Simulation summary

Compound & Space group & Functional & Largest atom-resolved magnetic moment [μB] & Saturation magnetization [T] & Energy of the lowest non-ferromagnetic order relative to the ferromagnetic state [meV per magnetic atom] \\
\hline
FeGa2S4 & P-3m1 & r2SCAN+rVV10 & 3.43 & 0.00 & -10 \\